Simulation summary

Within HSE06 hybrid DFT, L12 LaSn3 (Pm-3m, cubic) (r2SCAN structure) is found to have a mean Fermi velocity of 11.1 ×10⁵ m/s.
Within HSE06-D3(BJ)//r2SCAN+rVV10, the etch step (*Si)3Si• + BCl3(g) → (*Si)3SiCl + BCl2(g) (the dangling bond taking Cl from BCl3) on Si(111) with one F bonded to every outermost Si atom (1.15 nm² cell) (remark: not checked against measurements) is found to have an adsorption energy before reaction (negative if bound) of -0.35 eV, a reaction energy (from the separated reactants to the separated products) of 0.93 eV, a reaction energy (from the separated reactants to the adsorbed products, before desorption) of 0.69 eV and a desorption energy of the gaseous product of 0.23 eV.
Within transition-state theory on r2SCAN+rVV10, the reaction O-H* + Mo(cht)(CO)3 → O-Mo(CO)3(cht·H)* (Mo(cht)(CO)3 = tricarbonyl(cycloheptatriene)molybdenum) at a full inhibitor layer of butylphosphonic acid (bound by BuPO3H2 + OH* → PC4H10O3* + H2O; 3.4 per nm²), less one molecule per cell, on amorphous SiO2 with 4.1 OH per 100 Å² of surface (1.45 nm² cell, gas at 10 Pa) (remark: not checked against measurements; one patch of a glass that a learned potential made; the slab has a lower form; with estimated vibrations) is found to have a log10 of the prefactor of the reaction from the adsorbed state in s⁻¹ (250 °C) of 12.6 and a log10 of the rate constant of the reaction from the adsorbed state in s⁻¹ (250 °C) of 1.9.
Within r2SCAN meta-GGA, a Ga atom (bonded to 4 O; 3.47 Å from the defect) at interstitial H (charge +1; as a hydroxyl; nearest metals Ga at 2.3 Å, Ga at 2.6 Å, Ga at 2.7 Å, Ga at 2.8 Å and Ga at 2.9 Å) in amorphous Ga2O3 (a-Ga2O3) (remark: not checked against measurements; a learned potential made the glass; includes a lasting rearrangement of the glass; without the cell's charged background, about 0.2 eV higher per unit of positive charge; with the core hole its sign may differ) is found to have an initial-state Ga 1s binding-energy shift (relative to its element's mean in the defect-free film) of 0.22 eV and an initial-state Ga 1s binding-energy shift (relative to the same atom without the defect) of -0.04 eV.
Within r2SCAN+rVV10, the etch step (*N)2(*NH)Si(NH2) + HF(g) → (*N)2(*NH)SiF + NH3(g) (HF replacing NH2, with a neighbouring group of the surface as the proton's relay) on NH2/NH-terminated a-Si3N4 (4.3 NH2 nm⁻², 4.3 NH nm⁻²) (at the Si that starts bonded to N at 1.71, N at 1.71, N at 1.81 and N at 1.85 Å, whose 1.71 Å bond breaks, 1.16 nm² cell) (remark: one patch of a glass that a learned potential made; one site of one small amorphous model; other bonds change too; the surface is metastable, as it has a lower form) is found to have a zero-point correction to the activation barrier (from an intermediate) of -0.05 eV and a zero-point correction to the transition-state energy (relative to the separated reactants) of 0.13 eV.
Within r2SCAN with semicore states, an O atom (bonded to 2 In and 2 Zn at 2.09 to 2.13 Å) in InGaZnO4 quenched into the amorphous state at 3 K ps⁻¹ (defect-free, quenched sample 8) (remark: such values missed their lab check; a learned potential made the glass) is found to have a quadrupole coupling C_Q of ¹⁷O of 3.73 MHz.
Within DD-PBE0 + transition-state theory with r2SCAN prefactors, O-site vacancy in amorphous quaternary In–Ga–Zn–O, In:Ga:Zn = 1:1:2 (162-atom sample no. 6) (remark: a learned potential made the glass; not checked against measurements) is found to have a log10 of the defect's diffusivity in cm²/s (at 100 °C, Fermi level at the conduction band minimum, with trapping at charge 0) of -25.9, a log10 of the defect's diffusivity in cm²/s (at 200 °C, Fermi level at the conduction band minimum, with trapping at charge 0) of -20.6, a log10 of the defect's diffusivity in cm²/s (at 300 °C, Fermi level at the conduction band minimum, with trapping at charge 0) of -17.1 and a log10 of the defect's diffusivity in cm²/s (at 400 °C, Fermi level at the conduction band minimum, with trapping at charge 0) of -14.6.
the reaction [VOCl2(H2O)3]⁺(aq) ⇌ [VOCl2(OH)(H2O)2](aq) + H⁺(aq) was studied in ωB97M-V/SMD//B3LYP-D4 with 12 explicit outer waters plus a DLPNO-CCSD(T) correction found without them (remark: the same calculation in ωB97M-V/SMD missed its lab check; the method's mean absolute error on like measurements is 1.9 log units; a species may have a lower form), where its pKa at 25 °C equals -3.4.
the isolated neutral Sc–Hg diatomic system (lowest electronic state found, relative to the separate atoms) was studied in scalar-relativistic ωB97M-V (remark: not checked against measurements), where its interaction energy (2.2 Å apart) equals 2.255 eV, its interaction energy (2.4 Å apart) equals 1.079 eV, its interaction energy (2.6 Å apart) equals 0.471 eV and its interaction energy (2.8 Å apart) equals 0.163 eV.
Within rev-vdW-DF2, a substitutional Ti impurity at a lattice site 5.2 Å beneath the (110) surface of Rh (remark: this method missed its lab check on pure metals) is found to have a substitution energy (Ti taken from solid Ti, Rh returned to solid Rh) of -2.49 eV.
The Va_Ga–Ge_Ga complex in wurtzite GaN (P63mc, hexagonal) (charge -1, spin 1/2, about Cs symmetry, nucleus: N with 4 Ga at 1.94 to 1.97 Å, 2.97 Å from the atom with the most spin) was studied in HSE06 hybrid DFT, where its isotropic ¹⁴N hyperfine coupling a equals 4.86 MHz, its axial ¹⁴N hyperfine coupling b (A∥ = a + 2b) equals 2.16 MHz, its quadrupole coupling eQVzz/h of ¹⁴N equals 0.13 MHz, its field-gradient asymmetry η equals 0.46, its net spin on the atom (in its Voronoi cell) equals 0.037 electrons and its net s spin on the atom (in its PAW sphere) equals 0.002 electrons.
Within HSE06 hybrid DFT, the Va_O–N_O complex in hexagonal La2O3 (in its lowest form at each charge) (remark: not checked against measurements) is found to have a relaxation volume (charge +1, Fermi level at the valence band top) of 4.1 Å³, a relaxation volume (charge +1, Fermi level at the conduction band bottom) of 4.9 Å³, a slope of the formation energy with tensile biaxial strain in the (001) plane (charge +1, Fermi level at the valence band top) of 17 meV/%, a slope of the formation energy with tensile strain under uniaxial stress along [100] (charge +1, Fermi level at the valence band top, minimum over orientations) of -8 meV/% and a slope of the formation energy with tensile strain under uniaxial stress along [100] (charge +1, Fermi level at the valence band top, maximum over orientations) of 8 meV/%.
Within HSE06 + Boltzmann transport with a constant mean free path, Ga2NiY (Cmcm, orthorhombic) (r2SCAN structure, axes a < c < b) (remark: the same calculation in r2SCAN missed its lab check; so anisotropic that a polycrystal's value can lie far from the mean) is found to have an ordinary weak-field Hall coefficient at 295 K (negative if electron-like) (field along a) of 1.40 ×10⁻¹⁰ m³/C, an ordinary weak-field Hall coefficient at 295 K (negative if electron-like) (field along b) of 5.00 ×10⁻¹⁰ m³/C, an ordinary weak-field Hall coefficient at 295 K (negative if electron-like) (field along c) of 2.57 ×10⁻¹⁰ m³/C and an ordinary weak-field Hall coefficient at 295 K (negative if electron-like) (averaged over directions) of 2.99 ×10⁻¹⁰ m³/C.
Within HSE06 hybrid DFT, Sr_Cu in Cu2O (Pn-3m, cubic) is found to have a distance from the Sr atom to its nearest neighbour, O (charge +1) of 2.31 Å, a displacement of the Sr atom from the lattice site (charge +1) of 0.84 Å, a distance from the Sr atom to its nearest neighbour, O (charge 0) of 2.32 Å and a displacement of the Sr atom from the lattice site (charge 0) of 0.78 Å.
An ordered monolayer of the thiol C4H10S (R-SH → RS* + ½ H2, R = butyl) on clean Ni(111) (5.5 molecules per nm², 2 per cell) was studied in rev-vdW-DF2 (remark: not checked against measurements), where its reaction energy per molecule (from the uncoated surface and the gas, negative if favourable) equals -1.92 eV, its reaction energy per area (from the uncoated surface and the gas, negative if favourable) equals -10.5 eV/nm² and its work function of the uncoated surface equals 5.37 eV.
an isolated slab with 8 metal-atom layers built from bulk P21/c Hf0.5Zr0.5O2 in the (011) orientation (Hf and Zr in alternate planes, in-plane lattice relaxed, with areas as cut, bare) was studied in r2SCAN+rVV10 (remark: not checked against measurements), where its spacing between cation layers 1 and 2 (counted from the surface, mean of both faces) equals 1.272 Å, its spacing between cation layers 2 and 3 (counted from the surface, mean of both faces) equals 2.271 Å, its spacing between cation layers 3 and 4 (counted from the surface, mean of both faces) equals 1.491 Å and its spacing between cation layers 4 and 5 (counted from the surface, mean of both faces) equals 2.178 Å.